Compound & Symmetry & System & Method & Result & experimental value \\
\hline
cadmium phosphide CdP$_{4}$ & P2$_{1}$/c & uniaxially strained by +2.25% along [001], zero transverse strain & DFT (PBEsol) & computed band gap 0.30 eV & unstrained CdP4 (monoclinic, P21/c): band gap = 1.15 eV (polycrystal, thermal gap from electrical measurements, resistivity and Hall constant) \\
BrF$_{3}$ & Cmc2$_{1}$ & uniaxially strained by +3% along [001], zero transverse strain & PBEsol+D3 & hole mass (harmonic mean over directions) 1.921 m_e & - \\
SrMg$_{3}$ intermetallic & P6$_{3}$/mmc & - & DFT (PBE) & volume 30.1 Å³/atom & - \\
CoRu intermetallic & P4/nmm & - & PET-OMat-S (machine-learned potential) & volume 12.4 Å³/atom & - \\